Calculated properties

Q: What does r²SCAN give for the recoil ejection of Cl from the surface of clean Al(111) + 14.5 Cl/nm² (kick along the outward normal to the Cl atom, which has 1 Cl-Al bond to the surface and is outermost, 0.83 nm² cell at 0 K) (remark: this method missed its lab check on differences between elements' cohesive energies)?
A: The rigid dissociation energy for loss of neutral Cl (no atoms relaxed) is 5.01 eV.

Q: What does LAK ΔSCF on r2SCAN geometries give for an In atom (neighbours O at 2.11, 2.19, 2.19, 2.19 and 2.25 Å; H at 1.89 Å; nearest metal Ga at 3.07 Å; 1.89 Å from the defect) at an O vacancy holding one H (charge -1; as H on metal; the missing O was bonded to 2 In and 1 Ga; nearest metals In at 1.9 Å, In at 2.1 Å, Ga at 2.4 Å, Ga at 3.3 Å and Ga at 3.4 Å) in amorphous multicomponent oxide with In, Ga and Zn cations in a mole ratio of 3:2:1 (remark: not checked against measurements; a learned potential made the glass; it may ionize in a larger cell; metals trap two of the electrons, and in HSE06 such forms are almost never as stable as charge +1; without the cell's charged background, about 0.2 eV higher per unit of positive charge)?
A: The ΔBE(In 3d) relative to the In mean in the defect-free film is -0.31 eV.

Task: estimate the transition-state theory on r2SCAN+rVV10 result for the reaction BCl2* → BCl* + Cl* (decomposition of an adsorbed fragment; the group's Cl moves to a surface Ge atom that is three or more bonds from its site, and its B atom bonds to a surface Ge atom that is bonded to its site) at neighbouring atoms of two dimers in one row (Ge-BCl2 and Ge-Cl) on otherwise clean germanium (001)-(2×1) surface (2.56 nm² cell) (remark: this method missed its lab check on barriers).
Answer: common logarithm of the reaction rate constant over the barrier (s⁻¹) at T = 300 °C 4.3, common logarithm of the reaction rate constant over the barrier (s⁻¹) at T = 400 °C 5.5 and common logarithm of the reaction rate constant over the barrier (s⁻¹) at T = 500 °C 6.4

Task: estimate the r²SCAN result for the In$_\text{Zn}$–Cl$_\text{Se}$ complex in sphalerite zinc(II) selenide (charge 0, atom: Cl with 3 Zn at 2.37 to 3.02 Å and 1 In at 2.94 Å, part of the defect).
Answer: ground-state Bader charge of Cl -0.70 e

Task: estimate the r²SCAN result for a Be$_\text{In}$ center in bixbyite indium(III) oxide (charge -1, C1 symmetry).
Answer: ⟨d(Be–O)⟩ over 3 O neighbors of the defect Be 1.626 Å and net spin magnetic moment 0 μB

Task: estimate the HSE result for a Ta$_\text{Si}$ center in 4H-silicon carbide (4H polytype, charge -1, spin 1, on the quasi-cubic site of Si, about C3v symmetry, nucleus: C with 3 Si at 1.83 to 1.84 Å and 1 Ta at 2.07 Å, 2.07 Å from the atom with the most spin, mean of 3 alike).
Answer: spin-up minus spin-down electron count in the atom's Voronoi cell 0.063 electrons, s-projected spin magnetization within the atom's PAW sphere -0.002 electrons and N$_{p}$↑ − N$_{p}$↓ in the atom's PAW sphere -0.004 electrons

Q: What does HSE06 on r2SCAN geometries give for an O atom (bonded to 3 In and 1 Zn; to 2 In and 1 Zn without the defect; 3.17 Å from the defect) at interstitial H (charge -1; as a hydroxyl; nearest metals Zn at 2.4 Å, Zn at 2.4 Å, Zn at 2.5 Å, In at 2.5 Å and In at 3.1 Å) in In-Zn-O in the amorphous phase (In:Zn at. ratio 5:1) (remark: such values missed their lab check; a learned potential made the glass; metals trap two of the electrons, and in HSE06 such forms are almost never as stable as charge +1; includes a lasting rearrangement of the glass)?
A: The ¹⁷O quadrupolar coupling constant C_Q is -1.89 MHz.

Q: What does r2SCAN ΔSCF on r2SCAN+rVV10 geometries give for a surface Zn atom (bonded to 4 O; 1.3 Å below the adsorbate-free surface's top heavy atom; one of 2 alike) beside intact adsorbed SiH2Cl2 on hydroxylated wurtzite ZnO(0001), with 5.6 bridging OH per nm² (coverage 0.92 per nm²) (remark: its lab check passed, but had no case like this; the slab has an unscreened polarization field; the slab's own field lowers the top's lines by roughly 0.2 eV against the substrate's; at best metastable, as a reacted form is lower; a bond of the surface opens)?
A: The ΔBE(Zn 2p3/2) vs. the substrate peak is 0.37 eV and the initial-state contribution to the substrate-referenced zinc 2p3/2 binding-energy shift is 0.16 eV.

Q: What does r²SCAN give for an O atom (bonded to 1 Ga and 2 Zn; 3.19 Å from the defect) at interstitial H (charge +1; as a hydroxyl; nearest metals Ga at 2.3 Å, Ga at 2.4 Å, Ga at 2.7 Å, Ga at 2.9 Å and Ga at 3.0 Å) in amorphous Ga-Zn oxide (Ga:Zn = 5:1) (remark: such values missed their lab check; a learned potential made the glass)?
A: The ¹⁷O quadrupolar coupling constant C_Q is 5.00 MHz and the EFG asymmetry parameter η is 0.74.

Q: What does PBEsol ΔSCF on r2SCAN+rVV10 geometries give for a C atom (in C2H6N; bonded to 3 H and N; one of 2 alike) of the adsorbed product of the step Hf(NMe2)4 → Hf(NMe2)3* + NMe2* on clean (100) surface of TiN (coverage 0.86 per nm²) (remark: not checked against measurements; the program warned about the relaxation's electronic state; the product may have lower forms; the hole is probably overscreened in this small cell)?
A: The core-level C 1s binding-energy shift (relative to C bonded to 3 H and N in gaseous Hf(NMe2)4, a mean over 8 such atoms, after adding the adsorbate-free surface's work function) is -1.96 eV.

Q: What does BEEF-vdW on rev-vdW-DF2 geometries give for an ordered monolayer of the alcohol C4H10O (R-OH → RO* + ½ H2, R = butyl) on clean nickel (111) surface (5.5 molecules per nm², 2 per cell) (remark: not checked against measurements)?
A: The energy of reaction per attached molecule starting from the unfunctionalised substrate and the gas (negative if downhill) is -0.28 eV and the substrate workfunction (WF) before SAM deposition is 5.28 eV.

Task: estimate the r²SCAN result for the V$_\text{W}$–Ta$_\text{W}$ complex in bcc tungsten (in the lowest form on its migration path) (remark: the same calculation in PBEsol missed its lab check).
Answer: relaxation volume ΔV$_{rel}$ -3.8 Å3

Q: What does PBEsol on HSE06 geometries give for Y on Zr's site next to interstitial H in HfZrO4 [Pc] (polar orthorhombic phase, Hf and Zr in alternate (001) planes, charge -1, spin 1/2, about C1 symmetry) (remark: this charge is never the stable one)?
A: The net spin magnetization summed over all H sites is 0.19 electrons, the net spin magnetization summed over all Hf sites is 0.11 electrons, the net spin magnetization summed over all O sites is 0.28 electrons, the net spin magnetization summed over all Y sites is 0.00 electrons and the net spin magnetization summed over all Zr sites is 0.42 electrons.

Q: What does r2SCAN on r2SCAN+rVV10 geometries give for a vacuum-separated ZrO$_{2}$ (-111) slab containing 6 cation layers and constructed from the monoclinic structure (space group P21/c) (bare, doped with 1 Ta for Zr and 1 N for O per 44 Å² cell, dopants in the middle layers) (remark: not checked against measurements)?
A: The Ta incorporation energy (source: monoclinic TaON, sink: monoclinic ZrO$_{2}$) is 0.484 eV per Ta and the magnitude of the change in the vacuum-level step ΔE$_{vac}$ due to doping is 0.12 eV.

Task: estimate the CCSD(T)//ωB97X-D3(BJ) result for the gas-phase ligand exchange TaI5 + BCl3 → TaClI4 + BCl2I (remark: not checked against measurements).
Answer: ΔH of reaction at 298 K 14.7 kJ/mol

Task: estimate the ωB97M-V//ωB97X-D3(BJ) result for the gas-phase reaction MoCl5 + SiH3NHSiH3 → Mo(N(SiH3)2)Cl4 + HCl (second reactant: a molecular model of an imide bridge; surface modeled: silicon nitride) (remark: not checked against measurements).
Answer: Gibbs free energy of reaction at 100 °C and 1 bar -15.3 kJ/mol, Gibbs free energy of reaction at 200 °C and 1 bar -11.4 kJ/mol, Gibbs free energy of reaction at 300 °C and 1 bar -7.7 kJ/mol and Gibbs free energy of reaction at 400 °C and 1 bar -4.2 kJ/mol